First-principles data

Fr2HgPdCl6 (space group I4/mmm) was studied in r2SCAN+rVV10, where its ΔH_f equals -1.46 eV/atom.